Computed values

Crystal; Symmetry; Case; Theory; Remark; Result
ruthenium silicide (RuSi); Pm-3m, no. 221; Pt on the Si site; r2SCAN + defect scattering theory; "not checked against measurements; spin-orbit coupling would change it"; dilute-limit defect resistivity per at.% 34.0 μΩ cm per at.%
InGaZnO4 (amorphous, quench rate = 270 K/ps); -; "O atom (bonded to 2 In and 1 Ga; 2.97 Å from the defect) at interstitial H (charge -1; as a hydroxyl; nearest metals Ga at 2.3 Å, Ga at 2.6 Å, In at 2.9 Å, Ga at 2.9 Å and Zn at 3.0 Å)"; DFT (r2SCAN); "not checked against measurements; a learned potential made the glass; metals trap two of the electrons, and in HSE06 such forms are almost never as stable as charge +1; includes a lasting rearrangement of the glass; without the cell's charged background, about 0.2 eV higher per unit of positive charge; with the core hole its sign may differ"; "initial-state ΔBE(O 1s) vs. the O mean in the defect-free film -0.66 eV; O 1s binding energy shift without final-state effects, relative to the same atom in the absence of the defect -0.30 eV"
glassy Ta2O5; -; one Ar atom, at the minimum-energy site of one simulation cell, centre 2.51 Å from the closest atom of the guest-free glass, closest contact Ar···O = 2.74 Å; PBE0-D3(BJ) on r2SCAN+rVV10 geometries; "not checked against measurements; a learned potential made the glass"; solution energy (relative to the free gas, negative if bound) 0.36 eV
the gas-phase dissociation (CF3)2C=CH2⁺ → (CF3)2CCH⁺ + H; -; parent molecule: hexafluoroisobutene; ωB97M-V//ωB97X-D3(BJ); not checked against measurements; D(0 K) 3.14 eV
beta-N4Si3; -; Sb on the N site, charge -1, spin 1/2, on the N site with 3 Si at a mean 1.74 Å, about Cs symmetry, nucleus: Si with 4 N at 1.68 to 1.75 Å, 3.1 Å from the atom with the most spin, mean of 2 alike; r2SCAN on HSE06 geometries; this charge is never the stable one; spin-up minus spin-down electron count in the atom's Voronoi cell 0.031 electrons
Rh(CH2CHCH2) adsorbed on Si-terminated MnP-type RhSi(011) (axes b < a < c); -; -; rev-vdW-DF2; this method missed its lab check; formation energy referenced to solid Rh and gas-phase CH4 and H2 2.09 eV
reaction 1/3 [MoF5]3(g) + 5 HCOOH(g) → Mo(s) + 5 CO2(g) + 5/2 H2(g) + 5 HF(g); -; -; optB88-vdW//rev-vdW-DF2; this method missed its lab check, putting depositions too far uphill; "ΔE_rxn (electronic) 1.67 eV; Gibbs free energy of reaction at 200 °C and 1 bar partial pressure of each gas -3.21 eV; Gibbs free energy of reaction at 300 °C and 1 bar partial pressure of each gas -4.08 eV; Gibbs free energy of reaction at 400 °C and 1 bar partial pressure of each gas -4.96 eV"
amorphous 2:2:1 indium-gallium-zinc oxide; -; "In atom (neighbours O at 2.09, 2.12, 2.13, 2.15, 2.24 and 2.32 Å; nearest metal Ga at 2.96 Å), pristine structure from quench run 5"; HSE06 ΔSCF on r2SCAN geometries; "not checked against measurements; a learned potential made the glass"; indium 3d core-level binding energy minus its mean value in the film without defects -0.46 eV
Ge; Fd-3m; slip by 1/6[11-2] on (111), in the glide set; DFT (r2SCAN); -; length of the slip vector, b 2.318 Å
non-crystalline Ga2O3; -; "O atom (bonded to 4 Ga; 2.90 Å from the defect) at an O vacancy (charge +2; the missing O was bonded to 3 Ga; nearest metals Ga at 2.3 Å, Ga at 2.4 Å, Ga at 2.7 Å, Ga at 3.0 Å and Ga at 3.3 Å)"; LAK on r2SCAN geometries; "such values missed their lab check; a learned potential made the glass"; nuclear quadrupole coupling constant C_Q of ¹⁷O 2.94 MHz
HfSiO4; I41/amd; Zn on Hf's site; r2SCAN with HSE06 band edges + a polaron self-interaction correction; a charge may not be stable; "zero-phonon line (ZPL) for electron capture at q = -1 5.66 eV; Franck–Condon shift for electron capture at charge -1 1.22 eV; mean phonon energy of the q → q − 1 electron-capture transition with q = -1 72 meV; Huang–Rhys factor (lower bound) for electron capture in the -1 charge state 16.8; classical energy barrier to non-radiative electron capture by the defect in charge state -1 4.05 eV; spectral width of the emission at T = 300 K (e⁻ capture, initial q = -1) 0.74 eV"
gas-phase dissociative ionization e⁻ + Si(OtBu)2 → Si(OtBu)⁺ + OtBu + 2 e⁻; -; -; PBE0-D3(BJ)//ωB97X-D3(BJ); not checked against measurements; thermochemical threshold at 0 K 10.55 eV